Simulation summary

* VMnCa2O6 in P21/m: HSE calculated minimum direct band gap 2.04 eV
* Rb2LiBiCl6 in Fm-3m: r2SCAN+rVV10 calculated smallest direct gap including spin–orbit coupling (SOC) 3.38 eV
* Pt2MgLaP2 in P-3m1: r²SCAN phosphorus 3p occupation number per atom 3.9, occupied P 3p band center relative to the Fermi level -4.00 eV
* SrZn2GaSi in Imm2: r²SCAN size of the Ga NMR quadrupolar coupling C_Q 24.1 MHz, max. NQR freq. (Ga) 12.2 MHz, V_zz at the Si nucleus 1.11 ×10²¹ V/m², asymmetry parameter η of the Si EFG tensor 0.21
* Sc4Co2Ga5 in P2/m: r²SCAN gallium 4p occupation number per atom 2.3, occupied Ga 4p band center relative to the Fermi level -2.81 eV
* Rb2SeO3 in P321: r²SCAN electron density-of-states effective mass 2.5 mₑ, effective DOS N_c (T = 300 K) 9.7e+19 cm⁻³, spacing of the two lowest CBs 0.50 eV, hole eff. mass 5.7 mₑ, density of states effective mass of holes 4.9 mₑ, effective DOS N_v (T = 300 K) 2.7e+20 cm⁻³
* CuDy3SiS7 in P63: r²SCAN bulk modulus B_0 76 GPa
* CsCe2CuS4 in Cmcm: r2SCAN+rVV10 a-axis hole effective mass 27 mₑ
* Rh3Ta2MgSb3 in Cc: r2SCAN shifted to the HSE06 gap calculated absorption onset energy minus bandgap 0.45 eV, direct-transition absorption onset at α = 10 × 10⁴ cm⁻¹ 2.26 eV, optical absorption coefficient for vertical transitions at a wavelength of 589 nm 3.1 per μm, limiting efficiency of a 0.5-micrometre-thick solar cell based on the direct absorption spectrum 18.4 %
* Mn2FrO4 in P-1: r2SCAN+U calculated bandgap 0.51 eV
* YBe2B5O11 in Pna21: r²SCAN calculated bandgap 6.00 eV
* IrSc2Si in P21/m: r²SCAN spectral reflectance R(λ) at 450 nm 45 %, spectral reflectance R(λ) at 550 nm 47 %, spectral reflectance R(λ) at 633 nm 51 %, spectral reflectance R(λ) at 650 nm 51 %
* MnLiCsCl4 in P21/m: r2SCAN+U+rVV10 ⟨μ_spin(Mn)⟩ including induced moments 5 μ_B
* InPb2KCl6 in R3: r2SCAN shifted to the HSE06 gap + spin-orbit coupling direct-transition absorption onset at α = 1 × 10⁴ cm⁻¹ 3.16 eV, calculated absorption onset energy minus bandgap 0.25 eV, direct-transition absorption onset at α = 10 × 10⁴ cm⁻¹ 3.83 eV, optical absorption coefficient for vertical transitions at a wavelength of 589 nm 0.00 per μm, limiting efficiency of a 0.5-micrometre-thick solar cell based on the direct absorption spectrum 2.8 %
* C18H9N5 in P-1: r2SCAN+rVV10 carbon 2p occupation number per atom 2.6, C 2p-band center vs. VBM (occupied states) -5.08 eV, hydrogen 1s occupation number per atom 0.6, H 1s-band center vs. VBM (occupied states) -6.28 eV, nitrogen 2p occupation number per atom 3.6, N 2p-band center vs. VBM (occupied states) -3.99 eV
* C20H40CuN6O6 in P-1: r2SCAN+rVV10 average atomic basin volume of nitrogen from Bader analysis 8.3 Å³, average atomic basin volume of hydrogen from Bader analysis 5.9 Å³, average atomic basin volume of copper from Bader analysis 10.0 Å³, average atomic basin volume of carbon from Bader analysis 7.6 Å³, average atomic basin volume of oxygen from Bader analysis 15.8 Å³